Rb$_2$HgTe in Fm$\bar{3}$m, no. 225, on the lattice of K2HgTe by HSE06 => mean distance to the nearest neighbour 3.628 Å, mean distance from the Rb site to its 8 nearest neighbours 3.628 Å
Ca$_5$As$_7$P in Cm, no. 8 by HSE06 => calculated band gap 1.43 eV
Ag$_2$HgCl$_2$Br$_2$ in C2, no. 5 by MACE-MPA-0 (machine-learned potential) => energy of formation -0.58 eV per atom
stannite CuZn$_2$InS$_4$ in I$\bar{4}$2m, no. 121, +1.6% uniaxial strain along [110] by r²SCANh => calculated band gap 1.87 eV
BiSbAs$_2$ in R3m, no. 160, -0.5% uniaxial strain along [1-100] by rVV10 (remark: without LO-TO splitting) => top optical phonon 202 cm⁻¹
ZrPbO4 in I-4m2 by PET-OMat-S+D3(BJ) (machine-learned potential) => bulk modulus 145 GPa
AgInAu in Ima2, no. 46 by LDA => density of states within about 0.2 eV of the Fermi level 0.263 states/eV per atom
LiLuNiSn in F-43m, +2% biaxial strain in the (001) plane by LDA => energy relative to the unstrained cell 7.554 meV/atom, mean in-plane stress, positive in tension 3.755 GPa
InAl$_2$P$_3$ in Imm2, no. 44 by HSE06 => calculated smallest direct gap 2.351 eV
BeZnCd$_2$S$_4$ in P$\bar{4}$2m, no. 111 by PBEsol => bulk modulus 73 GPa
LaY2Cd in P4/mmm by r²SCAN => volume 31.0 Å³ per atom
Ga$_2$At$_3$ in I4$_1$/amd, no. 141, -0.75% biaxial strain in the (110) plane by SCAN+rVV10 => energy relative to the unstrained cell 0.800 meV/atom, mean in-plane stress, positive in tension -0.183 GPa
Li$_2$Ga$_2$S$_3$Se in C2, no. 5 by r²SCAN => density 3.282 g/cm³, lattice constant a 11.80 Å, β of the conventional cell 118.1 °
TiTaNb2 in Pmmm by r²SCAN+SOC => calculated band gap 0.00 eV
In$_7$P$_2$As$_5$ in R3m, no. 160 by r²SCAN+D3(BJ)-ATM => calculated smallest direct gap 0.350 eV
Ti$_2$Ru$_3$Al in Cmmm, no. 65 by r²SCAN => resistivity at 300 K 13.4 μΩ cm